Simulation summary

formula  space group  case  theory  energy relative to the unstrained cell [meV/atom]  shear stress [GPa]
tetragonal MgZnCuInS₄  I4̄, #82  strained +4.5% in shear between [001] and [110]  MACE-MPA-0 (machine-learned potential)  4.933  1.609